Crystal; Space group; System; Theory; Remark; Result
a-GaZnO (Ga:Zn = 2:1); -; "Ga atom (bonded to 4 O; 3.52 Å from the defect) at an O vacancy (charge 0; the missing O was bonded to 2 Ga and 2 Zn; nearest metals Zn at 1.6 Å, Zn at 1.6 Å, Ga at 1.9 Å, Ga at 2.5 Å and Ga at 3.5 Å)"; HSE06 on r2SCAN geometries; "such values missed their lab check; a learned potential made the glass; the sign means little, as η is near 1"; ⁷¹Ga QCC (C_Q) 11.9 MHz
amorphous SiO2 with 4.1 OH per nm²; -; "reaction (O)2SiHCl* + H2O → (O)2SiH(OH)* + HCl (co-reactant's ligand exchange; following O-H* + SiHCl3 → O-SiHCl2* + HCl and then O-H* + O-SiHCl2* → (O)2SiHCl* + HCl; the grafted Si is bonded to two O of the surface), 1.45 nm² cell"; transition-state theory on HSE06-D3(BJ)//r2SCAN+rVV10 with a ωB97M-V cluster correction; "r2SCAN+rVV10 missed its lab check on barriers; one patch of a glass that a learned potential made; the saddle may be that of another motion"; "log10 of the rate constant (s⁻¹) for reaction from the adsorbed state at 300 °C 3.1; log10 of the rate constant (s⁻¹) for reaction from the adsorbed state at 400 °C 4.1"
a-InZnO (In:Zn = 2:1); -; "O atom (bonded to 3 In and 1 Zn; 3.73 Å from the defect) at interstitial H (charge -1; as a hydroxyl; nearest metals In at 2.5 Å, Zn at 2.5 Å, In at 2.6 Å, In at 2.7 Å and In at 3.0 Å)"; LAK on r2SCAN geometries; "such values missed their lab check; a learned potential made the glass; it may ionize in a larger cell; metals trap two of the electrons, and in HSE06 such forms are almost never as stable as charge +1"; ¹⁷O quadrupole coupling C_Q (eQV_zz/h) 2.32 MHz
clean W(110); -; Ta atom (bonded to 5 Cl, and to 3 W of the surface) of intact adsorbed TaCl5, θ = 0.88 nm⁻²; r2SCAN ΔSCF on r2SCAN+rVV10 geometries; "not checked against measurements; partly dissociated, with a bond stretched by over 18%; at best metastable, as a reacted form is lower; less sure for a transition metal in a compound"; "Ta 4f7/2 BE shift from Ta with 5 bonded Cl neighbors in TaCl5 vapor (WF of the adsorbate-free surface added) -5.08 eV; initial-state Ta 4f7/2 binding energy shift (vs. Ta bound to 5 Cl in gaseous TaCl5, work function of the adsorbate-free surface added) -1.83 eV; final-state (FS) term of the Ta 4f7/2 CLS (ref. Ta bound to 5 Cl in TaCl5 gas, adsorbate-free surface WF added) -3.25 eV"
HfO2; Pca2_1; lanthanum-hydrogen pair (La_Hf–H_i), charge +1, spin 1/2, about C1 symmetry, nucleus: O with 1 O at 2.07 Å and 4 Hf at 2.21 to 2.29 Å, 2.07 Å from the atom with the most spin; DD-PBE0 on HSE06 geometries; "a lower, rearranged state exists; the electron may be partly the host's own"; "isotropic ¹⁷O hyperfine constant A_iso -66.5 MHz; axial component of the ¹⁷O hyperfine tensor, (A∥ − A_iso)/2 -65.1 MHz; nuclear quadrupole coupling constant of ¹⁷O -6.26 MHz; local spin population from Voronoi analysis 0.396 electrons"
the reaction AlH(CH3)2* → Al(CH3)2* + H* on Al/Rh-terminated RhAl(110) precovered with 15.8 Al per nm²; -; 1.01 nm² cell; rev-vdW-DF2; "this method missed its lab check on clean surfaces' barriers; the surface itself rearranges"; "energy barrier for the surface reaction from the adsorbed initial state 0.32 eV; reverse activation barrier from the separately adsorbed products 0.08 eV; apparent activation energy relative to the gas-phase reactant -1.18 eV"
reaction Al(CH3)2(Cp)* → Al(CH3)(Cp)* + CH3* on Al-terminated NiAl(100); -; -; r2SCAN+rVV10//rev-vdW-DF2; "the same calculation in rev-vdW-DF2 missed its lab check; an adsorbate's ring lies on the surface, and has nearly left its metal"; energy barrier for the surface reaction from the adsorbed initial state 0.51 eV
InGaZnO4 in a low-density amorphous state at 5.24 g/cm³; -; O atom (neighbours In at 2.12 Å (which has 6 O), In at 2.14 Å (5 O), In at 2.15 Å (6 O)), quenched structure 8, no defects, broadening of 1 eV, energy axis shifted so the ZnO peak matches experiment; r2SCAN with half a core hole; "such values missed their lab check; a learned potential made the glass"; "oxygen K-edge XAS onset (0.25 Mb cross-section threshold) 530.95 eV; spectral centroid E_c of the oxygen K-edge absorption in the range 528 to 548 eV 538.18 eV; O K-edge XAS peak position (1st of 2 peaks) 533.1 eV; O K-edge photoabsorption peak location (no. 2 of 2) 538.8 eV"
HfZrO4; Pc; hafnium-site chromium, polar orthorhombic phase, Hf and Zr in alternate (001) planes, charge 0, spin 1, about C1 symmetry, nucleus: O with 1 Cr at 1.97 Å, 2 Zr at 2.15 to 2.28 Å and 1 Hf at 2.40 Å, 1.97 Å from the atom with the most spin; HSE06; -; "¹⁷O A-tensor eigenvalue of smallest magnitude -1.88 MHz; ¹⁷O principal hyperfine coupling constant (middle by magnitude) 2.34 MHz; principal component of A(¹⁷O) with the largest absolute value 12.9 MHz; core contribution to the ¹⁷O Fermi contact term -2.88 MHz"
Zn2SnO4 (P4122) doped with Si on 3.12% of the Zn sites (7.7×10²⁰ cm⁻³); -; periodic supercell, dopant charge state q = 0, site next to 4 O, undoped r2SCAN cell parameters, site point group 2, SOC not included; TASK on r2SCAN geometries; "not checked against measurements; another form is close in energy, and other methods may prefer it"; Fermi energy measured from the bottom of the conduction band 1.279 eV
amorphous Al2SiO5 network; -; reaction Al-O + HBr → Al-Br + H-O of one molecule with one Al-O bond, at one 1.92 Å bond picked for a low transition state and for a low product, with the attacked Al bonded to 5 O, and the leaving O to 3 Al at angles of 124° and 127° to the bond, before the molecule comes; r2SCAN+rVV10; a learned potential made the glass; "attacked-Al Bader charge 2.51 e; AIM charge on the departing oxygen atom -1.66 e"
GaS/CuBiP2S6 heterostructure (monolayer on polar monolayer); -; commensurate √3×√3 on 1×1 cells, rotated by 30°, strain applied to the polar layer, as its dipole turns from pointing away from GaS to pointing at it; rev-vdW-DF2; not checked against measurements; "energy change per unit area -0.84 meV Å⁻²; change in electrostatic potential difference (top vacuum minus bottom vacuum) 0.583 V; change in the interlayer electrostatic potential offset (mean over GaS atoms minus mean over polar-layer atoms) 0.320 V"
GaAlSb2; P-4m2; aluminum-site scandium, alloy with an ordered atomic arrangement; r2SCAN+rVV10 with HSE06 band edges; -; sole stable charge state 0.00 e
a-InZnO (In:Zn = 1:5); -; In atom (bonded to 5 O at 2.09 to 2.27 Å), sample 3, generated by quenching, no defect introduced; HSE06 on r2SCAN geometries; "such values missed their lab check, which had only other elements; a learned potential made the glass"; ¹¹⁵In NMR quadrupolar coupling parameter C_Q -177 MHz
2 × 1 H-covered (001) surface of cubic 3C-SiC; -; "reaction CH4(g) + H* → CH3* + H2(g) (exchange with a surface group; the two bonds swap partners) at a surface Si atom, in-plane supercell area 1.52 nm²"; transition-state theory on rev-vdW-DF2//r2SCAN+rVV10; not checked against measurements; "common logarithm of the barrier-crossing frequency per free site, in s⁻¹, from the gas at 1 Torr and 1100 °C -8.0; common logarithm of the barrier-crossing frequency per free site, in s⁻¹, from the gas at 1 Torr and 1350 °C -6.2; common logarithm of the barrier-crossing frequency per free site, in s⁻¹, from the gas at 1 Torr and 1600 °C -4.8"
Ti3 adsorbed on clean wurtzite ZnO(10-10); -; most stable structure found, including reactions with the surface; rev-vdW-DF2; "the same calculation in r2SCAN+rVV10 missed its lab check; may include a change of the surface itself; an atom lies within the surface; it reacts with the surface, and a lower structure may well be missing"; "cluster binding energy per atom vs. separated adatoms on the surface (positive = bound) -0.22 eV; energy per atom relative to the bulk metal -2.73 eV"
galena (PbS); -; sulfur-site boron; HSE06; -; "d_NN(B–S) at q = +3 1.79 Å; magnitude of the B displacement from its lattice site for defect charge +3 3.06 Å; d_NN(B–Pb) at q = -3 2.61 Å; magnitude of the B displacement from its lattice site for defect charge -3 0.00 Å"
rutile TiO2 with 3 B substituting for Ti and 1 B interstitial per 12 formula units; -; energetically most favorable arrangement found, stress-free (P1), referred to the ideal rutile cell with a ≤ b; PBEsol; "not checked against measurements; the rutile cell is partly reconstructed; the rutile cell can't hold a distortion that may lower it; the cell is polar, so this may be a frozen ferroelectric's response; undoped rutile TiO2 comes out much too soft; includes local shifts around the defects"; P_ion (formal charges) 40.1 μC/cm²
Ni3Si; Pm-3m; Al on Ni's site; RPBE on r2SCAN geometries; not checked against measurements; solution energy of Al relative to bulk Al and bulk Ni -0.45 eV
O_i in amorphous In2O3; -; site whose q = 0 relaxed structure is a peroxide, In–O distances 2.12 and 2.20 Å to one O and 2.17 and 2.21 Å to its partner, n-type limit with E_F at the CBM, ½O2 reservoir; r2SCAN; "a learned potential made the glass; not checked against measurements, and a related check on crystals missed; one site in one model; includes a lasting rearrangement of the glass"; charged-state formation energy (q = -2) -0.74 eV
reaction C6H6* → cyclo[CCHCHCHCHCH]* + H* on Si-terminated Mo5Si3(110); -; -; harmonic transition-state theory on RPBE//rev-vdW-DF2; the reactant is unbound in this method, so this means little; "log10 of the forward rate constant in s⁻¹ at 200 °C 10.0; log10 of the forward rate constant in s⁻¹ at 300 °C 10.8; log10 of the forward rate constant in s⁻¹ at 400 °C 11.4"
dissociation of adsorbed Ta(CH3O)5(NH) to adsorbed Ta(CH3O)5 and NH on N-terminated ε-TaN(10-11); -; -; harmonic transition-state theory on rev-vdW-DF2; "this method missed its lab check on barriers; a much lower path may exist"; "log10 of the forward rate constant in s⁻¹ at 200 °C -5.2; log10 of the forward rate constant in s⁻¹ at 300 °C -1.8; log10 of the forward rate constant in s⁻¹ at 400 °C 0.6; log10 of the reverse rate coefficient in s⁻¹ per surface site at 300 °C, for unit coverages of the reacting species -11.1"
rocksalt-structured GaN with 4.17% of its cation sites taken by Ca and 4.17% by Sn; -; relaxed lattice parameters and positions (zero stress), one Ga44Ca2Sn2N48 SQS, no configurational averaging; PBEsol; not checked against measurements; a-axis lattice constant 4.268 Å
Al(CH3)3* → Al(CH3)2* + CH3* over Ru(0001) precovered with acetylacetonate at 2.5 nm⁻²; -; 1.59 nm² cell, acac: acetylacetonate; harmonic transition-state theory on optB88-vdW//rev-vdW-DF2; "the same calculation in rev-vdW-DF2 missed its lab check on clean surfaces' barriers; the barrier may be too low, as DFT didn't follow the whole path; any barrier to entering the layer is left out; the saddle is mainly another motion than the bond's breaking; may be too fast, as any rise to the separated fragments isn't counted"; log10 of the reactive sticking coefficient at 300 °C, neglecting site blocking by the layer 0.0